Relaxed structures from a DFT study of a Ga vacancy near the interface of SiO2 on the polar faces of GaN

They can include metastable forms and reference structures, such as a clean host or a free molecule. Learned potentials proposed many of the starting structures, and made any amorphous part.

A periodic cell (Ga157H12N150O146Si66, charge +2, net moment 1 μB), relaxed in HSE06:
531
Lattice="11.0371 11.4701 0 -11.9201 11.4701 0 0.483 -0.349 25.1699" pbc="T T T"
N 2.292 8.866 0.423
N -3.023 7.218 0.507
N -9.178 8.859 0.452
N -3.461 18.685 0.508
N -6.886 11.12 0.622
N 4.59 11.139 0.589
N -2.103 4.199 0.701
N 3.215 5.745 0.723
N 0.109 6.494 0.713
N -6.071 8.021 0.697
N 5.407 8.021 0.691
N -2.541 15.662 0.715
N 5.8 16.368 0.745
N 2.775 17.218 0.724
N -0.328 17.962 0.728
N 0.999 3.477 0.849
N -0.775 9.577 0.831
N 7.718 10.376 0.84
N 1.441 11.945 0.845
N -5.676 16.357 0.763
N -1.215 21.043 0.832
N -1.17 1.203 0.906
N -3.76 10.358 0.86
N -10.035 11.938 0.861
N -1.614 12.671 0.918
N -4.725 13.399 0.913
N 6.75 13.418 0.892
N 0.561 14.953 0.86
N -7.817 14.195 0.972
N 3.661 14.213 0.96
Ga 1.865 7.083 1.234
Ga -1.235 7.75 1.246
Ga -7.41 9.354 1.224
Ga 4.059 9.377 1.168
Ga -3.905 16.915 1.246
Ga -3.473 5.447 1.254
Ga -4.286 8.553 1.324
Ga 7.208 8.569 1.285
Ga -10.454 10.096 1.319
Ga 1.02 10.108 1.304
Ga 3.269 12.376 1.329
Ga 1.433 18.545 1.268
Ga -1.667 19.217 1.253
Ga -2.506 2.448 1.426
Ga 2.752 3.994 1.414
Ga -0.364 4.753 1.352
Ga 4.991 6.208 1.35
Ga -5.165 11.585 1.392
Ga 6.312 11.607 1.359
Ga -8.207 12.353 1.354
Ga -2.947 13.912 1.444
Ga 2.315 15.482 1.436
Ga -0.801 16.223 1.368
Ga 4.549 17.685 1.372
Ga 0.556 1.71 1.496
Ga -2.029 10.901 1.496
Ga 9.454 10.905 1.481
Ga 0.116 13.187 1.497
Ga -6.048 14.65 1.514
Ga 5.429 14.675 1.517
N 1.879 7.067 3.232
N -1.237 7.791 3.244
N 7.198 8.558 3.244
N -7.399 9.326 3.229
N 4.069 9.352 3.177
N -0.339 4.737 3.318
N -3.428 5.51 3.252
N 4.971 6.261 3.329
N -4.299 8.546 3.282
N 1.014 10.086 3.274
N 6.304 11.613 3.325
N -8.252 12.366 3.342
N 3.224 12.384 3.317
N -0.785 16.207 3.332
N -3.861 16.979 3.253
N 4.532 17.739 3.315
N 1.441 18.527 3.257
N -1.683 19.257 3.25
N 0.568 21.547 3.287
N 0.573 1.684 3.422
N -2.533 2.453 3.383
N 2.75 3.972 3.359
N -2.068 10.857 3.424
N 9.413 10.859 3.41
N -5.177 11.596 3.358
N 0.132 13.161 3.422
N -2.98 13.92 3.403
N -6.064 14.655 3.439
N 5.415 14.679 3.432
N 2.314 15.463 3.372
Ga 5.41 8.106 3.782
Ga 3.159 5.768 3.866
Ga 0.099 6.536 3.888
Ga -2.983 7.272 3.929
Ga -6.075 8.059 3.921
Ga -9.142 8.823 3.932
Ga 2.338 8.835 3.898
Ga -0.742 9.554 3.939
Ga 7.63 10.344 3.935
Ga 4.536 11.116 3.918
Ga -5.586 16.445 3.908
Ga 2.762 17.255 3.948
Ga -0.334 18.007 3.907
Ga -3.424 18.747 3.919
Ga -1.19 21.021 3.943
Ga -1.203 1.182 4.014
Ga 0.978 3.477 3.987
Ga -2.116 4.256 3.951
Ga -5.173 5.014 3.971
Ga -3.848 10.319 3.97
Ga -6.945 11.082 3.961
Ga -10.021 11.85 3.963
Ga 1.464 11.864 3.952
Ga -1.637 12.65 4.023
Ga -4.735 13.367 4.012
Ga 6.741 13.395 3.991
Ga -7.851 14.147 3.995
Ga 3.633 14.169 3.993
Ga 0.551 14.956 3.994
Ga -2.548 15.719 3.965
N 5.415 8.088 5.767
N 0.989 3.464 5.927
N -2.112 4.259 5.907
N -5.184 5.019 5.921
N 3.195 5.755 5.866
N 0.129 6.531 5.874
N -2.976 7.288 5.896
N -6.063 8.059 5.896
N -9.147 8.832 5.897
N 2.364 8.829 5.881
N -0.72 9.565 5.898
N -3.843 10.33 5.93
N 7.614 10.341 5.899
N -6.944 11.093 5.931
N 4.546 11.111 5.89
N -10.039 11.85 5.923
N 1.454 11.857 5.911
N 6.726 13.409 5.928
N 3.627 14.173 5.948
N 0.54 14.942 5.929
N -2.579 15.731 5.927
N -5.63 16.469 5.916
N 2.767 17.244 5.897
N -0.351 18.007 5.888
N -3.462 18.759 5.906
N -1.199 21.029 5.902
N -1.641 12.644 5.976
N 9.828 12.636 5.966
N -4.762 13.396 5.958
N -7.855 14.166 5.96
Ga 4.967 6.305 6.08
Ga 2.735 3.977 6.543
Ga -0.34 4.738 6.518
Ga 1.894 7.051 6.476
Ga -1.215 7.803 6.522
Ga 7.143 8.579 6.486
Ga 4.131 9.336 6.471
Ga -2.061 10.823 6.54
Ga 9.391 10.824 6.535
Ga 6.309 11.633 6.545
Ga 3.209 12.374 6.543
Ga -2.99 13.926 6.537
Ga 8.489 13.938 6.525
Ga 5.408 14.706 6.544
Ga -0.786 16.21 6.524
Ga 1.44 18.514 6.505
Ga -1.689 19.273 6.544
Ga 0.576 1.666 6.555
Ga -3.435 5.522 6.582
Ga -4.3 8.552 6.564
Ga -7.383 9.31 6.571
Ga 1.027 10.09 6.564
Ga -5.173 11.593 6.562
Ga -8.285 12.353 6.558
Ga 0.152 13.148 6.56
Ga -6.083 14.68 6.552
Ga 2.298 15.472 6.551
Ga -3.887 16.993 6.587
Ga 4.527 17.751 6.566
Ga 0.551 21.547 6.573
N 1.98 7.036 8.415
N 1.431 18.513 8.433
N 0.58 1.644 8.515
N 2.71 3.99 8.496
N -0.328 4.724 8.467
N -3.452 5.521 8.547
N -1.206 7.809 8.478
N -4.286 8.558 8.529
N 6.824 8.612 8.487
N 4.441 9.22 8.469
N -7.376 9.31 8.547
N 1.116 10.051 8.539
N -2.014 10.801 8.492
N 9.361 10.779 8.487
N -5.162 11.593 8.523
N 6.331 11.673 8.496
N 3.232 12.328 8.496
N -8.295 12.364 8.514
N 0.178 13.126 8.518
N -3.013 13.93 8.47
N 8.482 13.941 8.453
N -6.106 14.71 8.515
N 5.395 14.718 8.491
N 2.267 15.47 8.492
N -0.803 16.188 8.469
N 4.523 17.75 8.529
N -1.804 19.273 8.504
N -3.971 16.998 8.566
N 0.528 21.546 8.552
N 5.458 8.223 8.688
Ga 0.131 6.534 8.992
Ga -1.64 12.638 9.009
Ga 9.787 12.623 9.007
Ga -0.352 18.006 8.999
Ga -2.114 4.235 9.118
Ga 2.465 8.761 9.144
Ga -6.946 11.115 9.127
Ga 4.615 11.139 9.141
Ga -4.748 13.37 9.139
Ga 6.724 13.462 9.129
Ga -7.892 14.168 9.101
Ga 3.611 14.19 9.052
Ga -2.537 15.689 9.137
Ga 1.863 20.258 9.141
Ga 0.917 3.414 9.198
Ga -2.97 7.291 9.194
Ga -6.029 8.027 9.201
Ga -0.677 9.541 9.202
Ga -3.786 10.328 9.163
Ga 7.588 10.378 9.182
Ga -10.04 11.842 9.232
Ga 1.493 11.854 9.224
Ga 0.53 14.926 9.185
Ga 5.808 16.47 9.234
Ga 2.745 17.243 9.17
Ga -3.585 18.787 9.241
Ga -1.228 21.007 9.215
Ga 2.917 5.674 9.317
Ga -5.458 16.22 9.445
N 0.262 6.521 10.853
N 9.772 12.64 10.879
N -1.686 12.654 10.88
N 3.547 14.221 10.932
N -0.254 17.999 10.858
N -2.113 4.217 11.049
N -7.941 14.214 10.978
N 3.264 5.748 11.13
N 2.442 8.797 11.055
N 7.713 10.349 11.105
N -3.723 10.365 11.106
N -6.949 11.139 11.109
N 4.547 11.128 11.093
N -4.805 13.422 11.079
N 6.684 13.433 11.074
N -2.587 15.684 11.066
N 2.77 17.234 11.091
N 1.917 20.266 11.086
N 0.892 3.415 11.209
N -2.955 7.276 11.167
N -5.996 8.051 11.214
N -0.653 9.484 11.232
N 0.441 14.901 11.202
N 5.774 16.431 11.244
N -3.46 18.754 11.185
N -1.155 20.956 11.249
N -10.009 11.864 11.278
N 1.5 11.875 11.269
N -5.703 16.394 11.323
Ga -7.363 9.325 11.472
Ga -0.372 4.847 11.604
Ga 4.207 9.3 11.555
Ga -0.826 16.319 11.607
Ga 0.405 1.545 11.718
Ga -1.113 7.595 11.665
N 5.489 8.051 11.683
Ga -1.921 10.902 11.668
Ga 9.504 10.899 11.682
Ga -5.116 11.61 11.695
Ga 6.357 11.634 11.706
Ga -8.194 12.484 11.737
Ga 3.324 12.508 11.725
Ga -0.004 13.036 11.7
Ga -2.997 13.877 11.659
Ga 8.481 13.898 11.652
Ga 5.275 14.593 11.721
Ga -1.606 19.072 11.663
Ga 2.705 3.964 11.837
Ga -3.457 5.454 11.762
Ga 1.921 7.036 11.793
Ga -6.217 14.54 11.81
Ga 2.271 15.462 11.777
Ga -3.884 16.943 11.828
Ga 1.431 18.464 11.773
Ga -4.208 8.617 11.882
Ga 1.143 10.029 11.893
Ga 0.635 21.49 11.925
Ga 7.242 8.632 12.002
Ga 4.462 17.736 11.95
Ga 4.939 6.303 12.097
O -0.836 6.065 13.039
O -1.329 17.522 13.044
O -0.947 11.809 13.162
O 10.51 11.827 13.171
O -7.05 13.527 13.24
O 4.445 13.512 13.19
H 1.719 6.918 13.3
H 2.286 15.381 13.304
H 1.193 18.396 13.283
H 2.682 3.97 13.361
O -5.268 11.332 13.437
O 6.258 11.309 13.443
O -2.962 13.466 13.416
O 8.549 13.534 13.418
O -3.262 5.298 13.542
O 1.552 9.721 13.622
O -3.738 16.781 13.602
O -4.095 8.957 13.666
O 7.659 9.051 13.729
O -9.993 9.787 13.662
O 4.346 17.853 13.767
O 4.744 6.132 13.904
Si -1.856 5.597 14.242
Si -2.083 12.401 14.239
Si 9.408 12.469 14.26
Si -2.307 17.05 14.274
Si -4.406 10.374 14.395
Si 7.151 10.416 14.438
O -2.967 11.121 14.71
O 8.511 11.251 14.823
Si 4.524 13.885 14.802
O 3.221 8.043 14.898
Si 2.428 9.453 14.939
Si -6.96 13.906 14.851
O -5.825 15.077 14.91
O 5.628 15.091 14.866
O 2.699 19.531 14.891
O -1.29 4.295 14.98
Si -9.095 9.486 14.954
O -7.923 10.617 14.984
O 3.575 10.606 14.977
O -1.752 15.712 14.954
Si 3.481 18.134 15.105
Si 3.919 6.616 15.201
O -1.866 6.852 15.257
O -8.404 14.431 15.336
O 3.078 14.379 15.319
O 2.376 16.94 15.289
O -2.278 18.282 15.313
O -0.845 1.731 15.455
O 2.738 5.514 15.454
O -1.327 13.145 15.452
O -5.364 10.264 15.707
O 6.142 10.25 15.707
O 4.99 12.654 15.721
O 0.554 14.949 15.666
O 0.994 3.51 15.77
O -6.522 12.664 15.764
Si -1.009 14.663 15.934
Si 2.058 15.485 15.917
Si -0.575 3.241 15.971
Si 2.496 4.021 16.013
O -4.102 5.828 16.009
Si -6.741 11.072 15.999
Si 4.766 11.066 15.98
O -4.535 17.302 16.062
Si -5.121 15.774 16.199
Si 6.339 15.775 16.158
O 1.53 9.511 16.266
O 1.086 21.024 16.305
Si -2.964 6.937 16.431
O -6.7 6.775 16.515
Si -3.385 18.4 16.476
O 4.784 6.759 16.602
O -3.296 8.511 16.661
O 8.201 8.502 16.701
O -3.986 14.765 16.732
O 7.46 14.759 16.709
O -0.974 9.839 16.848
O -1.416 21.323 16.877
O -6.276 15.892 17.33
O 5.18 15.913 17.283
O -1.146 3.36 17.493
Si -2.45 9.63 17.489
Si 0.503 9.556 17.488
Si 9.033 9.634 17.523
O -7.228 10.796 17.512
O 4.275 10.795 17.493
O -1.543 14.803 17.47
O 2.178 15.596 17.497
Si 0.057 21.048 17.522
O 2.69 4.038 17.59
O -3.351 10.96 17.683
O 8.124 10.956 17.714
O -2.367 6.445 17.849
Si 4.828 17.403 17.836
Si 5.289 5.903 17.907
O -2.785 17.915 17.894
Si -2.675 3.199 18.061
Si -3.065 14.657 18.067
O 0.537 8.14 18.293
O 0.104 19.626 18.315
O -10.565 10.783 18.539
O 0.927 10.765 18.498
O -4.878 6.432 18.662
O 6.627 6.391 18.727
O -3.315 13.27 18.832
O 8.123 13.284 18.836
Si 2.313 16.329 18.91
O 3.625 17.286 18.9
Si 2.77 4.838 18.973
O 4.092 5.78 18.977
Si -3.351 5.966 19.049
O -2.096 9.174 19.006
O 9.397 9.188 19.041
Si -7.021 11.288 19.041
Si 4.459 11.27 19.029
Si -3.89 11.772 18.995
Si 7.583 11.776 19.017
O -3.146 4.358 19.098
O -3.518 15.808 19.124
Si -3.757 17.412 19.091
O 1.477 5.781 19.2
O -5.478 11.737 19.152
O 5.997 11.715 19.18
O 1.028 17.26 19.219
O -7.905 12.624 19.308
O 3.574 12.606 19.284
Si 0.996 7.275 19.585
Si 0.571 18.761 19.605
O 2.482 15.108 19.93
O 2.899 3.649 20.034
O -7.43 10.043 20.023
O 4.036 10.02 19.999
Si 0.766 11.313 20.022
Si -10.711 11.316 20.067
O 2.267 8.024 20.242
O 1.214 12.853 20.241
O 1.852 19.502 20.249
O 1.661 1.382 20.293
Si -2.03 10.089 20.347
O -3.312 11.062 20.338
Si -8.784 13.554 20.313
Si 2.692 13.552 20.266
O -2.881 6.626 20.438
Si 9.451 10.101 20.382
O -0.768 11.086 20.448
O 8.176 11.083 20.363
O 10.716 11.09 20.508
O -3.293 18.077 20.478
O -0.245 7.108 20.637
O -0.664 18.609 20.666
Si -8.59 9.364 20.944
Si 2.871 9.359 20.923
O 1.688 10.452 21.025
O -9.781 10.448 21.055
Si -1.706 7.355 21.279
Si -2.127 18.835 21.304
O -1.974 8.942 21.469
O -2.429 20.416 21.497
O -7.958 13.645 21.696
O 3.495 13.657 21.663
O 4.907 11.525 22.327
O -6.547 11.513 22.352
O -8.228 8.93 22.477
O 3.235 8.929 22.458
O -1.83 6.752 22.808
Si -7.08 12.939 22.822
Si 4.378 12.957 22.796
O -2.244 18.231 22.833
O -5.743 8.96 23.424
O 5.722 8.967 23.426
O 4.93 4.485 23.516
O -0.419 4.596 23.545
O 1.117 7.653 23.514
O 4.483 15.969 23.505
O 0.692 19.117 23.531
O -1.693 2.235 23.625
O -3.116 4.418 23.642
O 2.33 5.05 23.572
O -5.88 13.714 23.601
O -2.151 13.706 23.636
O 5.583 13.724 23.57
O -0.857 16.063 23.561
O 1.889 16.513 23.575
O -4.506 6.568 23.662
O 6.978 6.568 23.656
O 0.671 12.67 23.75
O -3.553 15.901 23.665
O 1.132 1.188 23.753
O 4.28 6.915 23.81
O -3.158 8.642 23.834
O 8.31 8.637 23.846
Si 2.278 8.712 23.762
Ga -5.868 10.696 23.79
Ga 5.608 10.715 23.757
O 9.916 10.654 23.839
O -4.129 11.23 23.841
O 7.352 11.228 23.806
O 3.828 18.394 23.82
Si 1.859 20.169 23.785
Ga 0.76 5.903 23.911
Si -2.952 7.056 23.93
O -9.829 10.195 23.891
O 1.637 10.21 23.869
O -1.567 10.654 23.854
O 3.254 12.505 23.948
Ga 0.327 17.369 23.928
Si -3.386 18.521 23.933
Si -1.688 3.774 24.043
O -8.207 12.485 23.971
Ga -5.312 15.473 23.96
Ga 6.159 15.484 23.954
Ga -0.617 0.897 24.093
Si 3.78 5.39 24.086
Si -5.743 7.56 24.096
Si 5.74 7.561 24.083
Ga -1.072 12.368 24.104
Si -2.125 15.243 24.057
Si 3.336 16.864 24.095
Si 8.448 10.175 24.24
Si -3.032 10.169 24.259
Si -9.6 11.742 24.269
Si 1.865 11.757 24.253
H 1.485 3.065 24.997
H -0.355 9.355 24.987
H 7.206 13.043 25.037
H 1.052 14.552 25.008
H -0.781 20.812 24.986
H -4.266 13.009 25.058
H -7.249 13.856 25.127
H 4.226 13.89 25.115
